An In atom (bonded to 5 O at 2.05 to 2.30 Å) in amorphous InGaZnO4 with a low mass density of 5.24 g cm⁻³ (undefected host, quenched structure no. 8) was studied in LAK on r2SCAN geometries (remark: such values missed their lab check, which had only other elements; a learned potential made the glass), where its C_Q (e²qQ/h) of ¹¹⁵In equals -75 MHz. Within transition-state theory on optB88-vdW//r2SCAN+rVV10, Mo(CO)6 adsorbed on a full inhibitor layer of 1,2,4-triazole (bound by triazole + OH* → C2H2N3* + H2O; 3.4 per nm²), less one molecule per cell, on amorphous SiO2 with 4.1 OH per 100 Å² of surface (1.45 nm² supercell, gas pressure 10 Pa) (remark: not checked against measurements; one patch of a glass that a learned potential made; the slab has a lower form; with estimated vibrations) is found to have a log10(θ) at adsorption-desorption equilibrium for the intact molecule, 250 °C, reactions ignored of -5.1. Within PBEsol, In migration by the vacancy mechanism in hcp Ru in P63/mmc (path: the lowest for long-range travel, on Ru's site, paired with a vacancy of Ru) (remark: a rival form or path lies close; this method missed its lab check) is found to have a lowest eigenvalue of the saddle-point elastic dipole tensor relative to the orientation-averaged ground state (positive for lattice expansion) of -0.1 eV, a middle eigenvalue of ΔP = P_saddle − ⟨P_ground state⟩, with ⟨ ⟩ the average over orientations (positive for lattice expansion) of 1.5 eV and a largest principal value of the saddle-point elastic dipole tensor relative to the orientationally averaged ground-state dipole tensor (positive for lattice expansion) of 15.4 eV. a substrate-free HfO2 film 10 cation layers thick, cut parallel to the (100) plane of the tetragonal P42/nmc crystal (pristine surface, indexed using lattice parameters 3.6, 3.6 and 5.2 Å) was studied in LDA on r2SCAN+rVV10 geometries (remark: not checked against measurements), where its E(parent bulk) − E(monoclinic P21/c bulk) equals 114.6 meV per cation.